crystal & symmetry & case & theory & remark & formation enthalpy [eV] \\
\hline
ZrCu$_7$Al$_5$ & Cm, #8 & neutral Cu vacancy (V$_{\mathrm{Cu}}$) (site 2 of 3), vs. pure elements, 26 atoms/cell & optB88-vdW & doubtful: it includes the strain energy of another functional's geometry & 1.20 \\
In$_2$PAs & Pca2$_1$, #29 & neutral As-on-In antisite (As$_{\mathrm{In}}$) (next to 1 As and 3 P), vs. pure elements, 32 atoms/cell & DFT (PBEsol) & - & 1.01 \\